First-principles data

1. Sn2P2S6 (space group P21/c), holes: HSE06 with spin–orbit coupling thermoelectric power (TEP) at 600 K with doping of 1e+18 per cubic centimetre 678 μV/K, thermoelectric power (TEP) at 600 K with doping of 1e+19 per cubic centimetre 480 μV/K, thermoelectric power (TEP) at 600 K with doping of 1e+20 per cubic centimetre 284 μV/K, thermoelectric power (TEP) at 600 K with doping of 1e+21 per cubic centimetre 111 μV/K
2. Ag2CuAsO4 (space group P1), holes: HSE06 with spin–orbit coupling thermoelectric power (TEP) at 600 K with doping of 1e+18 per cubic centimetre 764 μV/K, thermoelectric power (TEP) at 600 K with doping of 1e+19 per cubic centimetre 566 μV/K, thermoelectric power (TEP) at 600 K with doping of 1e+20 per cubic centimetre 368 μV/K, thermoelectric power (TEP) at 600 K with doping of 1e+21 per cubic centimetre 178 μV/K
3. YPS (space group Pnma), electrons: r²SCAN with spin–orbit coupling (remark: The undoped crystal's own electrons and holes change the coefficient by 10 μV/K or more up to 10¹⁸ per cm³ at 600 K and up to 10¹⁹ at 900 K, and the second set's often at heavier doping and lower temperature too. Those values hang on the gap, and on giving electrons and holes the same relaxation time. r2SCAN usually makes a gap too narrow. HSE06 gives these bands a gap of 0.89 eV) thermoelectric power (TEP) at 600 K with doping of 1e+18 per cubic centimetre -417 μV/K, thermoelectric power (TEP) at 600 K with doping of 1e+19 per cubic centimetre -340 μV/K, thermoelectric power (TEP) at 600 K with doping of 1e+20 per cubic centimetre -151 μV/K, thermoelectric power (TEP) at 600 K with doping of 1e+21 per cubic centimetre -44 μV/K
4. BeSiAsP (space group #24), electrons as charge carriers: r²SCAN with spin–orbit coupling thermoelectric power (TEP) at 600 K with doping of 1e+18 per cubic centimetre -485 μV/K, thermoelectric power (TEP) at 600 K with doping of 1e+19 per cubic centimetre -292 μV/K, thermoelectric power (TEP) at 600 K with doping of 1e+20 per cubic centimetre -141 μV/K, thermoelectric power (TEP) at 600 K with doping of 1e+21 per cubic centimetre -69 μV/K
5. SrMgBiF (space group P4/nmm), holes: r²SCAN with spin–orbit coupling (remark: The undoped crystal's own electrons and holes change the coefficient by 10 μV/K or more up to 10¹⁸ per cm³ at 900 K, and the second set's often at heavier doping and lower temperature too. Those values hang on the gap, and on giving electrons and holes the same relaxation time. r2SCAN usually makes a gap too narrow. HSE06 gives these bands a gap of 0.78 eV) thermoelectric power (TEP) at 600 K with doping of 1e+18 per cubic centimetre 531 μV/K, thermoelectric power (TEP) at 600 K with doping of 1e+19 per cubic centimetre 335 μV/K, thermoelectric power (TEP) at 600 K with doping of 1e+20 per cubic centimetre 156 μV/K, thermoelectric power (TEP) at 600 K with doping of 1e+21 per cubic centimetre 84 μV/K
6. SrCd2As2 (space group P-3m1), holes: HSE06 with spin–orbit coupling thermoelectric power (TEP) at 600 K with doping of 1e+18 per cubic centimetre 512 μV/K, thermoelectric power (TEP) at 600 K with doping of 1e+19 per cubic centimetre 321 μV/K, thermoelectric power (TEP) at 600 K with doping of 1e+20 per cubic centimetre 158 μV/K, thermoelectric power (TEP) at 600 K with doping of 1e+21 per cubic centimetre 63 μV/K
7. tetragonal potassium azide, p-type transport: r²SCAN with spin–orbit coupling thermoelectric power (TEP) at 600 K with doping of 1e+18 per cubic centimetre 723 μV/K, thermoelectric power (TEP) at 600 K with doping of 1e+19 per cubic centimetre 525 μV/K, thermoelectric power (TEP) at 600 K with doping of 1e+20 per cubic centimetre 330 μV/K, thermoelectric power (TEP) at 600 K with doping of 1e+21 per cubic centimetre 154 μV/K
8. ilmenite-type TiSnO3, p-type transport: r²SCAN with spin–orbit coupling thermoelectric power (TEP) at 600 K with doping of 1e+18 per cubic centimetre 484 μV/K, thermoelectric power (TEP) at 600 K with doping of 1e+19 per cubic centimetre 289 μV/K, thermoelectric power (TEP) at 600 K with doping of 1e+20 per cubic centimetre 119 μV/K